Sn3S5Se (space group P3m1), -0.75% biaxial strain in the (0001) plane
functional: DFT (LDA)
conduction-band effective mass: 0.31 m_0

omega-phase Ti, uniaxially strained by +1% along [11-20]
functional: GFN1-xTB (tight binding)
remark: without LO-TO splitting
ω_max(Γ): 279 cm^-1

Hf2SnSiO8 (space group Cmm2), +1.5% biaxial strain parallel to (010)
functional: DFT-PBE
remark: doubtful
E_strained − E_unstrained: 7.522 meV/atom

BaCo2SbAsO8 (space group R3), on the lattice of BaCo2AsPO8
functional: DFT-r2SCAN
total magnetic moment per atom: 0.46 μB/atom